Formula & Space group & System & Theory & Remark & Result \\
\hline
BrF3 & Cmc21 & (001)-plane biaxial strain: +1% & vdW-DF-C09 & doubtful: it relaxed to a cell whose proportions differ from the given one's by over 8% & electron effective mass 1.45 m_e \\
ordered Sr0.5Ca0.5CuBi2 & P4mm & - & SevenNet-0 (machine-learned potential) & - & volume 27.6 Å³/atom \\